[r²SCAN] (11-20) trigonal In2GaTe2Se surface [P3m1], 4.2 Å thin film: mean distance to the nearest neighbour = 2.740 Å, distance between the film's outermost nuclei = 2.830 Å, shortest distance between two atoms = 2.489 Å
[PBE+D3(BJ)] tetradymite-type Sb2SeTe2 [R-3m], sheet, 1L: mean distance to the nearest neighbour = 2.974 Å, height between the outermost atoms = 7.075 Å, lattice constant a = 4.155 Å
[GGA-PBE] Cs [P63/mmc], (0001) surface, 13.2 Å film: mean distance to the nearest neighbour = 5.455 Å, distance between the film's outermost nuclei = 8.827 Å, shortest distance between two atoms = 5.455 Å
[GGA-PBEsol] CoCuSi2, (010) film, about 11 Å thick (on the ordered crystal's own axes), with Au for the outermost Cu: mean distance to the nearest neighbour = 2.297 Å, height between the outermost atoms = 10.51 Å, distance from a replaced site to the nearest atom of the rest of the film = 2.456 Å
[r2SCAN+D3(BJ)] ZrTe5 [Cmcm], sheet, 1 layer: mean distance to the nearest neighbour = 2.888 Å, height between the outermost atoms = 5.409 Å, lattice constant a = 4.035 Å, lattice constant b = 13.70 Å
[GGA-PBE] InGa2Sb3 [Imm2], (010) surface, 20.2 Å film: mean distance to the nearest neighbour = 2.714 Å, distance between the film's outermost nuclei = 18.71 Å, shortest distance between two atoms = 2.668 Å
[GGA-PBE] (10-10) rhombohedral TiVC2 surface [R-3m], 5.2 Å thin film: mean distance to the nearest neighbour = 1.939 Å, distance between the film's outermost nuclei = 4.197 Å, shortest distance between two atoms = 1.848 Å
[GGA-PBEsol] CdZn2Te3 [I-4m2], (100) surface, 4.4 Å film: mean distance to the nearest neighbour = 2.592 Å, distance between the film's outermost nuclei = 2.745 Å, shortest distance between two atoms = 2.554 Å
[GGA-PBE] (110) tetragonal TaNbW3 surface [I4mm], 9.1 Å thin film: mean distance to the nearest neighbour = 2.711 Å, distance between the film's outermost nuclei = 6.845 Å, shortest distance between two atoms = 2.649 Å
[GGA-PBE] zinc-blende GaSb [F-43m], (110) surface, 8.8 Å film: mean distance to the nearest neighbour = 2.680 Å, distance between the film's outermost nuclei = 7.183 Å, shortest distance between two atoms = 2.667 Å
[GGA-PBEsol] (11-20) trigonal Mg3P2 surface [P-3m1], 6.2 Å thin film: mean distance to the nearest neighbour = 2.551 Å, distance between the film's outermost nuclei = 4.380 Å, shortest distance between two atoms = 2.504 Å
[GGA-PBEsol] (001) rutile-type ZrO2 surface, 4.8 Å thin film: mean distance to the nearest neighbour = 2.000 Å, distance between the film's outermost nuclei = 3.092 Å, shortest distance between two atoms = 1.984 Å